Simulation summary

compound	system	method	remark	result
amorphous Si$_{3}$N$_{4}$ film surface with NH$_{2}$ and NH site densities of 4.3 and 4.3 nm⁻², respectively	reaction [C2F3O2]* + MoCl5 → Cl* + [C2F3O2]MoCl4 at a full inhibitor layer of CF3COOH (bound by CF3COOH + NH2* → C2O2F3* + NH3; 3.4 per nm²), 1.16 nm² supercell	HSE06-D3(BJ)//r²SCAN+rVV10	not checked against measurements; its edge-sharing tetrahedra may be unusually reactive; one patch of a glass that a learned potential made; the slab has a lower form	saddle-point energy relative to the isolated reactants 1.59 eV; activation barrier from the adsorbed state 2.23 eV; reaction energy from the separated reactants to the adsorbed products -0.24 eV; ΔE, separated reactants → separated products 0.32 eV
amorphous Al$_{2}$O$_{3}$ surface bearing 7.2 OH groups per nm²	reaction [C2H5O]* + MoCl5 → Cl* + [C2H5O]MoCl4 at a full inhibitor layer of ethanol (bound by EtOH + OH* → C2H5O* + H2O; 5.4 per nm²), 1.11 nm² supercell	HSE06-D3(BJ)//r²SCAN+rVV10	not checked against measurements; from a constrained structure, not a true saddle; one patch of a glass that a learned potential made; the slab has a lower form	saddle-point energy relative to the isolated reactants -0.65 eV; activation barrier from the adsorbed state 0.34 eV
bare Ru(0001) slab	reaction RuCpEt(CO)2 → Ru(C5H5)Et(CO)* + CO* (RuCpEt(CO)2 = dicarbonyl(cyclopentadienyl)(ethyl)ruthenium) at a full inhibitor layer of butanethiol (bound by BuSH → C4H9S* + ½ H2; 5.7 per nm²), 1.57 nm² supercell	optB88-vdW//r²SCAN+rVV10	not checked against measurements; a structure isn't fully relaxed; a surface atom is drawn up, over an unknown barrier; from a constrained structure, not a true saddle; the inhibitors move aside, over an unknown barrier	saddle-point energy relative to the isolated reactants 4.74 eV; activation barrier from the adsorbed state 5.24 eV; ΔE$_{TS}$, inhibited minus uninhibited surface, each at its best site 7.30 eV
amorphous SiO$_{2}$ surface bearing 4.1 OH groups per nm²	reaction O-[C4H12NSi]* + Hf(OiPr)4 → O-Hf(OiPr)3* + [C4H12NSi]OiPr (Hf(OiPr)4 = tetraisopropoxohafnium) at a full inhibitor layer of bis(dimethylamino)dimethylsilane (bound by SiMe2(NMe2)2 + H* → SiC4H12N* + C2H7N; 2.1 per nm²), less one molecule per cell,, 1.45 nm² supercell	optB88-vdW//r²SCAN+rVV10	not checked against measurements; an unconfirmed saddle; one patch of a glass that a learned potential made; the reference layer relaxed to a lower form; the slab has a lower form	saddle-point energy relative to the isolated reactants 0.09 eV
bare Mo(110) slab	reaction HfCl4 → HfCl3* + Cl* at a full inhibitor layer of ethanol (bound by EtOH → C2H5O* + ½ H2; 5.9 per nm²), less one molecule per cell,, 1.54 nm² supercell	rev-vdW-DF2//r²SCAN+rVV10	not checked against measurements; from a constrained structure, not a true saddle; the inhibitors move aside, over an unknown barrier; the reference layer relaxed to a lower form; the top may be a constrained point on the way into the layer	saddle-point energy relative to the isolated reactants 0.35 eV; ΔE$_{TS}$, inhibited minus uninhibited surface, each at its best site 3.19 eV
bare TiN(100)	reaction Mo(MeCp)(CO)2(NO) → O* + C8H7MoNO2* (Mo(MeCp)(CO)2(NO) = dicarbonyl(methylcyclopentadienyl)(nitrosyl)molybdenum) at a full inhibitor layer of acetylacetone (enol) (bound by Hacac → C5H7O2* + ½ H2; 3.4 per nm²), less one molecule per cell,, 1.78 nm² cell	rev-vdW-DF2//r²SCAN+rVV10	not checked against measurements; the top may be a constrained point on the way into the layer	saddle-point energy relative to the isolated reactants 0.30 eV; ΔE$_{TS}$, inhibited minus uninhibited surface, each at its best site 2.06 eV
amorphous HfO$_{2}$ surface bearing 6.7 OH groups per nm²	reaction O-H* + Ru(EtCp)2 → O-Ru(EtCp)* + EtCpH (Ru(EtCp)2 = bis(ethylcyclopentadienyl)ruthenium), 1.19 nm² supercell	HSE06-D3(BJ)//r²SCAN+rVV10	r2SCAN+rVV10 missed its lab check on barriers; one patch of a glass that a learned potential made	saddle-point energy relative to the isolated reactants 0.73 eV
Si$_{28}$B$_{24}$N$_{54}$C$_{8}$H$_{10}$ model of amorphous SiBCN with 8 at.% hydrogen	reaction B-C + H2 → B-H + H-C of one molecule with one B-C bond, one bond picked for low TS energy, r = 1.64 Å, attacked B coordination: 1 N + 2 C, leaving C coordination: 2 B + 2 Si (91°, 117°, 121° to the bond)	r²SCAN on r²SCAN+rVV10 geometries	barely checked against measurements; the glass is a bond-switching model; other bonds change too; this glass's gap and easiest reactions may be those of defects; probably about 0.2 eV too low, to judge by coupled cluster on molecules	E(TS) − E(free molecule) − E(empty glass) 0.71 eV; reaction barrier measured from the molecule's most stable state beside the bond 0.77 eV
bare W(110) slab	reaction HfCl4 → HfCl3* + Cl* at a full inhibitor layer of pyrrole (bound by pyrrole → C4H4N* + ½ H2; 4.7 per nm²), 1.48 nm² supercell	r²SCAN+rVV10	not checked against measurements	saddle-point energy relative to the isolated reactants 0.62 eV; activation barrier from the adsorbed state 1.27 eV; ΔE$_{TS}$, inhibited minus uninhibited surface, each at its best site 3.65 eV; reaction energy from the separated reactants to the adsorbed products 0.29 eV
bare Cu(111) slab	reaction [C2H5O]* + HfCp(NMe2)3 → NMe2* + [C2H5O]Hf(C5H5)(NMe2)2 (HfCp(NMe2)3 = (cyclopentadienyl)tris(dimethylamido)hafnium) at a full inhibitor layer of ethanol (bound by EtOH → C2H5O* + ½ H2; 4.7 per nm²), less one molecule per cell,, 1.48 nm² supercell	optB88-vdW//r²SCAN+rVV10	not checked against measurements; from a constrained structure, not a true saddle	saddle-point energy relative to the isolated reactants -0.36 eV; activation barrier from the adsorbed state 0.68 eV
H/Si(100)-(2×1) with H-Si-Si-H dimers	etch step (*Si)2(*SiH)SiH + I(g) → (*Si)2(*SiH)Si• + HI(g) (I• taking H), 1.18 nm² surface cell	rev-vdW-DF2//r²SCAN+rVV10	r2SCAN+rVV10 missed its lab check on barriers; a lower path may exist; semilocal DFT tends to lower or remove radicals' barriers; the products lie above the transition state; the saddle covers only part of the step; without the halogen atom's spin-orbit coupling	ΔE$_{TS}$ vs. isolated reactants -0.62 eV